{"compound": "Ag3In2", "space_group": "P-3m1", "method": "DFT (PBEsol)", "density of states within about 0.2 eV of the Fermi level [states/eV per atom]": 0.260}